Within collision-limit rate theory on PBE0-D3(BJ)//ωB97X-D3(BJ), the gas-phase reaction CoCp(CO) + SiH(OSiH3)3 → CoH(Si(OSiH3)3)Cp(CO) (second reactant: a molecular model of a hydride; surface modeled: silica) (remark: not checked against measurements; no saddle was found, and the real rate may be far lower; needs a change of spin, so may be far slower; the bond is only partly broken in the product) is found to have a common logarithm of an upper bound on the second-order rate constant in cm³/molecule/s (100 °C, singlet reaction path, infinite-pressure limit) of -9.6, a common logarithm of an upper bound on the second-order rate constant in cm³/molecule/s (200 °C, singlet reaction path, infinite-pressure limit) of -9.6, a common logarithm of an upper bound on the second-order rate constant in cm³/molecule/s (300 °C, singlet reaction path, infinite-pressure limit) of -9.9 and a common logarithm of an upper bound on the second-order rate constant in cm³/molecule/s (400 °C, singlet reaction path, infinite-pressure limit) of -10.7.
the gas-phase ligand exchange Ti(CH3CH(CH3)O)4 + AlH3 → TiH(CH3CH(CH3)O)3 + AlH2(CH3CH(CH3)O) was studied in collision-limit rate theory on PBE0-D3(BJ)//ωB97X-D3(BJ) (remark: not checked against measurements; no saddle was found, and the real rate may be far lower; the pair may be trapped as a complex), where its log10 k∞ at 100 °C (upper limit, k∞ in cm³ molecule⁻¹ s⁻¹) equals -9.6, its log10 k∞ at 200 °C (upper limit, k∞ in cm³ molecule⁻¹ s⁻¹) equals -9.4, its log10 k∞ at 300 °C (upper limit, k∞ in cm³ molecule⁻¹ s⁻¹) equals -9.3 and its log10 k∞ at 400 °C (upper limit, k∞ in cm³ molecule⁻¹ s⁻¹) equals -9.3.
Within collision-limit rate theory on CCSD(T)//ωB97X-D3(BJ), the exchange reaction TiBr4(g) + AlH(CH3)2(g) → TiHBr3(g) + Al(CH3)2Br(g) (remark: not checked against measurements; no saddle was found, and the real rate may be far lower) is found to have a log10 k∞ at 100 °C (upper limit, k∞ in cm³ molecule⁻¹ s⁻¹) of -9.8, a log10 k∞ at 200 °C (upper limit, k∞ in cm³ molecule⁻¹ s⁻¹) of -9.7, a log10 k∞ at 300 °C (upper limit, k∞ in cm³ molecule⁻¹ s⁻¹) of -9.6 and a log10 k∞ at 400 °C (upper limit, k∞ in cm³ molecule⁻¹ s⁻¹) of -9.5.
the exchange reaction HfI4(g) + BH3(g) → HfHI3(g) + BH2I(g) was studied in collision-limit rate theory on ωB97M-V//ωB97X-D3(BJ) (remark: not checked against measurements; no saddle was found, and the real rate may be far lower), where its log10 k∞ at 100 °C (upper limit, k∞ in cm³ molecule⁻¹ s⁻¹) equals -23.3, its log10 k∞ at 200 °C (upper limit, k∞ in cm³ molecule⁻¹ s⁻¹) equals -19.8, its log10 k∞ at 300 °C (upper limit, k∞ in cm³ molecule⁻¹ s⁻¹) equals -17.6 and its log10 k∞ at 400 °C (upper limit, k∞ in cm³ molecule⁻¹ s⁻¹) equals -16.0.
the protolytic elimination of HCl from IrCl(CO)3 + N2H4 to form Ir(NH2NH)(CO)3 in the gas phase was studied in collision-limit rate theory on PW6B95-D3(BJ)//ωB97X-D3(BJ) (remark: the same calculation in ωB97M-V missed its lab check on rates; no saddle was found, and the real rate may be far lower), where its log10 k∞ at 100 °C (upper limit, k∞ in cm³ molecule⁻¹ s⁻¹) equals -21.8, its log10 k∞ at 200 °C (upper limit, k∞ in cm³ molecule⁻¹ s⁻¹) equals -19.2, its log10 k∞ at 300 °C (upper limit, k∞ in cm³ molecule⁻¹ s⁻¹) equals -17.5 and its log10 k∞ at 400 °C (upper limit, k∞ in cm³ molecule⁻¹ s⁻¹) equals -16.3.
the gas-phase abstraction reaction of TaI5 with SiH3 to give TaI4 and SiH3I was studied in collision theory for hard spheres 5 Å across (remark: not checked against measurements; no saddle was found, and the real rate may be far lower), where its log10 k∞ at 100 °C (upper limit, k∞ in cm³ molecule⁻¹ s⁻¹) equals -9.4, its log10 k∞ at 200 °C (upper limit, k∞ in cm³ molecule⁻¹ s⁻¹) equals -9.3, its log10 k∞ at 300 °C (upper limit, k∞ in cm³ molecule⁻¹ s⁻¹) equals -9.3 and its log10 k∞ at 400 °C (upper limit, k∞ in cm³ molecule⁻¹ s⁻¹) equals -9.3.
Within collision-limit rate theory on PW6B95-D3(BJ)//ωB97X-D3(BJ), the exchange reaction TiCl4(g) + AlH(CH3)2(g) → TiHCl3(g) + Al(CH3)2Cl(g) (remark: not checked against measurements; no saddle was found, and the real rate may be far lower) is found to have a log10 k∞ at 100 °C (upper limit, k∞ in cm³ molecule⁻¹ s⁻¹) of -9.6, a log10 k∞ at 200 °C (upper limit, k∞ in cm³ molecule⁻¹ s⁻¹) of -9.5, a log10 k∞ at 300 °C (upper limit, k∞ in cm³ molecule⁻¹ s⁻¹) of -9.5 and a log10 k∞ at 400 °C (upper limit, k∞ in cm³ molecule⁻¹ s⁻¹) of -9.4.
Within collision theory for hard spheres 5 Å across, the formation of AlH(SiCl2CH3)(CH3) from AlH(CH3)2 and SiCl2 via gas-phase insertion (remark: not checked against measurements; no saddle was found, and the real rate may be far lower; may be far slower at low pressure) is found to have a log10 k∞ at 100 °C (upper limit, k∞ in cm³ molecule⁻¹ s⁻¹) of -9.4, a log10 k∞ at 200 °C (upper limit, k∞ in cm³ molecule⁻¹ s⁻¹) of -9.4, a log10 k∞ at 300 °C (upper limit, k∞ in cm³ molecule⁻¹ s⁻¹) of -9.3 and a log10 k∞ at 400 °C (upper limit, k∞ in cm³ molecule⁻¹ s⁻¹) of -9.3.
the gas-phase abstraction Pt(CH3)2(cod) + OH → Pt(CH2)(CH3)(cod) + H2O (cod: 1,5-cyclooctadiene) was studied in collision theory for hard spheres 5 Å across (remark: not checked against measurements; no saddle was found, and the real rate may be far lower), where its log10 k∞ at 100 °C (upper limit, k∞ in cm³ molecule⁻¹ s⁻¹) equals -9.3, its log10 k∞ at 200 °C (upper limit, k∞ in cm³ molecule⁻¹ s⁻¹) equals -9.2, its log10 k∞ at 300 °C (upper limit, k∞ in cm³ molecule⁻¹ s⁻¹) equals -9.2 and its log10 k∞ at 400 °C (upper limit, k∞ in cm³ molecule⁻¹ s⁻¹) equals -9.1.
Within collision-limit rate theory on PW6B95-D3(BJ)//ωB97X-D3(BJ), the gas-phase ligand exchange TiCl4 + BH3 → TiHCl3 + BH2Cl (remark: not checked against measurements; no saddle was found, and the real rate may be far lower) is found to have a log10 k∞ at 100 °C (upper limit, k∞ in cm³ molecule⁻¹ s⁻¹) of -17.8, a log10 k∞ at 200 °C (upper limit, k∞ in cm³ molecule⁻¹ s⁻¹) of -15.7, a log10 k∞ at 300 °C (upper limit, k∞ in cm³ molecule⁻¹ s⁻¹) of -14.3 and a log10 k∞ at 400 °C (upper limit, k∞ in cm³ molecule⁻¹ s⁻¹) of -13.3.
the exchange reaction ZrF4(g) + Al(CH3)3(g) → Zr(CH3)F3(g) + Al(CH3)2F(g) was studied in collision-limit rate theory on PBE0-D3(BJ)//ωB97X-D3(BJ) (remark: not checked against measurements; no saddle was found, and the real rate may be far lower; the pair may be trapped as a complex), where its log10 k∞ at 100 °C (upper limit, k∞ in cm³ molecule⁻¹ s⁻¹) equals -10.7, its log10 k∞ at 200 °C (upper limit, k∞ in cm³ molecule⁻¹ s⁻¹) equals -10.2, its log10 k∞ at 300 °C (upper limit, k∞ in cm³ molecule⁻¹ s⁻¹) equals -9.9 and its log10 k∞ at 400 °C (upper limit, k∞ in cm³ molecule⁻¹ s⁻¹) equals -9.7.
the gas-phase insertion AlCl3 + SiCl2 → Al(SiCl3)Cl2 was studied in collision-limit rate theory on CCSD(T)//ωB97X-D3(BJ) (remark: the same calculation in ωB97M-V missed its lab check on rates; no saddle was found, and the real rate may be far lower; may be far slower at low pressure), where its log10 k∞ at 100 °C (upper limit, k∞ in cm³ molecule⁻¹ s⁻¹) equals -9.5, its log10 k∞ at 200 °C (upper limit, k∞ in cm³ molecule⁻¹ s⁻¹) equals -9.5, its log10 k∞ at 300 °C (upper limit, k∞ in cm³ molecule⁻¹ s⁻¹) equals -9.4 and its log10 k∞ at 400 °C (upper limit, k∞ in cm³ molecule⁻¹ s⁻¹) equals -9.4.